formula	case	theory	remark	IR intensity per cell from the dynamic dipole normal to the surface [km/mol]
Ir(111) with no preadsorbed species	band of the bend of CH bonded to two C, Ir and Pt (mixed with the C-C stretch of CH bonded to two C and Pt; C-C stretch of CH2 bonded to C and Ir; the 3rd highest in wavenumber of 5 such; one mode per cell) at the reacting site after the step Pt(MeCp)Me3 → C9H15Pt* + H* (Pt(MeCp)Me3 dissociates at a C-H bond of the ring's methyl), 1.0 nm² supercell	r2SCAN+rVV10	not checked against measurements; the product may have lower forms	0.4
adsorbate-free Si(001)-(2x1)	band of the rock of GeH2 bonded to Ge (mixed with the wag of H bonded to Ge and Si; rock of GeH2 bonded to two Ge; one mode per cell) at the reacting site after the step Ge2H6(g) → Ge2H5* + H* (at the two atoms of one dimer (bare Ge and bare Ge)), 2.4 nm² supercell	r2SCAN+rVV10	not checked against measurements; the product may have lower forms	0.2
α-cristobalite SiO2(101) with 4.9 single silanols per nm²	band of the bend of OH bonded to Hf and Si (one mode per cell) at the reacting site before the step O-HfI3* + H2O → O-HfI2(OH)* + HI (earlier: HfI4 binds at O-H and loses I as HI), 1.6 nm² cell	r2SCAN+rVV10	not checked against measurements	120
(-111)-oriented monoclinic HfO$_2$ with a bare surface	band of the rock of CH3 bonded to Si (the highest in wavenumber of 3 such; 2 modes per cell) at the reacting site after the step SiMe2(NMe2)2 → SiMe2(NMe2)* + NMe2*, 1.3 nm² supercell	rev-vdW-DF2	not checked against measurements; the product may have lower forms	1.0
Ru(0001) with no preadsorbed species	band of the symmetric stretch of H bonded to Ru and Si (mixed with the antisymmetric stretch of H bonded to Ru and Si; 2 modes per cell) at the reacting site before the step Cl* + SiH3* → SiH3Cl (earlier: SiH3Cl dissociates at its bond to Cl), 1.0 nm² supercell	r2SCAN+rVV10	not checked against measurements	14
amorphous InGaZnO$_4$ slab bearing 6.9 OH per square nanometer of surface	band of the bend of OH bonded to Ga and In (mixed with the Mo-O stretch of O bonded to Ga and Mo; the 2nd highest in wavenumber of 3 such; one mode per cell) at the reacting site after the step O-H* + MoO2Cl2 → O-MoO2Cl* + HCl, 1.2 nm² supercell	r2SCAN+rVV10	not checked against measurements; one small patch, and a learned potential made the glass; the product may have lower forms	0.2
(0001) surface of β-Si$_3$N$_4$ bearing 6.0 NH$_2$ and 6.0 NH per square nanometer	band of the wag of NH2 bonded to Hf (2 modes per cell) at the reacting site before the step N-H* + N-Hf(NH2)3* → (N)2Hf(NH2)2* + NH3 (earlier: HfCl4 binds at N-H and loses Cl as HCl, then NH3 replaces the grafted group's Cl with NH2, releasing HCl (three times)), 1.5 nm² supercell	GGA-PBEsol	not checked against measurements; less sure, as it couples to atoms that were held	14